Calculated properties

At the r2SCAN level, tantalum at the Σ7 (111) twist boundary in face-centered cubic copper (solute coverage of one atom per 1.16 nm²) (remark: not checked against measurements) shows a solute energy at the most stable free-surface site on either side of the fracture, relative to substitutional solution in bulk Cu (negative = segregates) of -0.25 eV.